Computed values

Sr$_2$PbF$_8$ (Cm) by r²SCAN shifted to the HSE06 gap => threshold energy for direct absorption of 1 per micrometer 4.46 eV, theoretical offset of the absorption onset above the band gap 0.11 eV, threshold energy for direct absorption of 10 per micrometer 4.76 eV, linear absorption coefficient (direct transitions, 589 nm) 0.00 per μm, ideal solar cell efficiency for a 0.5 μm thick absorber with direct absorption only 0.0 %
BiBSe$_3$O$_9$ (P2$_1$/c) by r²SCAN shifted to the HSE06 gap => threshold energy for direct absorption of 1 per micrometer 4.97 eV, theoretical offset of the absorption onset above the band gap 0.25 eV, threshold energy for direct absorption of 10 per micrometer 5.27 eV, linear absorption coefficient (direct transitions, 589 nm) 0.00 per μm, ideal solar cell efficiency for a 0.5 μm thick absorber with direct absorption only 0.0 %
Gd$_3$CdAlS$_7$ (P6$_3$) by r²SCAN shifted to the HSE06 gap => threshold energy for direct absorption of 1 per micrometer 3.39 eV, theoretical offset of the absorption onset above the band gap 0.08 eV, threshold energy for direct absorption of 10 per micrometer 3.55 eV, linear absorption coefficient (direct transitions, 589 nm) 0.00 per μm, ideal solar cell efficiency for a 0.5 μm thick absorber with direct absorption only 1.8 %
kalistrontite (K$_2$Sr(SO$_4$)$_2$) by r²SCAN shifted to the HSE06 gap => threshold energy for direct absorption of 1 per micrometer 8.53 eV, theoretical offset of the absorption onset above the band gap 0.61 eV, threshold energy for direct absorption of 10 per micrometer 9.43 eV, linear absorption coefficient (direct transitions, 589 nm) 0.00 per μm, ideal solar cell efficiency for a 0.5 μm thick absorber with direct absorption only 0.0 %
BeAl$_2$SiN$_4$ (I$\bar{4}$2m) by r²SCAN shifted to the HSE06 gap => threshold energy for direct absorption of 1 per micrometer 6.04 eV, theoretical offset of the absorption onset above the band gap 1.35 eV, threshold energy for direct absorption of 10 per micrometer 6.62 eV, linear absorption coefficient (direct transitions, 589 nm) 0.00 per μm, ideal solar cell efficiency for a 0.5 μm thick absorber with direct absorption only 0.0 %
Na$_3$Ba$_2$B$_6$O$_{12}$F (P6$_3$/m) by r²SCAN shifted to the HSE06 gap => threshold energy for direct absorption of 1 per micrometer 7.12 eV, theoretical offset of the absorption onset above the band gap 0.67 eV, threshold energy for direct absorption of 10 per micrometer 8.38 eV, linear absorption coefficient (direct transitions, 589 nm) 0.00 per μm, ideal solar cell efficiency for a 0.5 μm thick absorber with direct absorption only 0.0 %
Na2SiTeO6 (R3) by r²SCAN shifted to the HSE06 gap => threshold energy for direct absorption of 1 per micrometer 5.57 eV, theoretical offset of the absorption onset above the band gap 0.30 eV, threshold energy for direct absorption of 10 per micrometer 5.92 eV, linear absorption coefficient (direct transitions, 589 nm) 0.00 per μm, ideal solar cell efficiency for a 0.5 μm thick absorber with direct absorption only 0.0 %
Bi$_3$AsO$_7$ (C222$_1$) by r²SCAN shifted to the HSE06 gap => threshold energy for direct absorption of 1 per micrometer 3.34 eV, theoretical offset of the absorption onset above the band gap 0.41 eV, threshold energy for direct absorption of 10 per micrometer 3.72 eV, linear absorption coefficient (direct transitions, 589 nm) 0.00 per μm, ideal solar cell efficiency for a 0.5 μm thick absorber with direct absorption only 1.9 %